DFT results

Task: estimate the HSE06 result for LiBaHf2F11 (I4/m, No. 87).
Answer: theoretical band gap 9.06 eV

Q: What does r2SCAN give for Nb3Mo3B4 (Amm2, No. 38)?
A: The shear modulus is 195 GPa, the Young's modulus is 475 GPa, the Poisson ratio is 0.22, the density is 8.44 g/cm³, the hydrostatic bulk modulus is 283 GPa and the universal anisotropy index is 0.06.

Q: What does r2SCAN give for TaCo3In2 (P4/mmm, No. 123)?
A: The mean Bader basin volume (Ta) is 13.8 Å³, the mean Bader basin volume (Co) is 14.0 Å³ and the mean Bader basin volume (In) is 16.8 Å³.

Task: estimate the r2SCAN result for VMn2Co (Fm-3m, No. 225).
Answer: bulk modulus 145 GPa

Task: estimate the r2SCAN+rVV10 result for Sn3(P2O7)2 (P-1, No. 2).
Answer: electron mass (along a) 0.74 m_e, electron mass (at 2° from the normal to the ac plane) 9.0 m_e and electron mass (normal to the ab plane) 28 m_e

Task: estimate the r2SCAN result for SrCa2Pd6Pt3 (R-3m, No. 166).
Answer: permittivity at 633 nm (ε1) -7.7 and permittivity at 633 nm (ε2) 21

Task: estimate the r2SCAN result for CsLiCdO2 (C2/m, No. 12).
Answer: energy of formation -1.47 eV/atom

Q: What does r2SCAN+rVV10 give for NaTlF2 (P4/nmm, No. 129)?
A: The distance to the next valence band is 0.46 eV.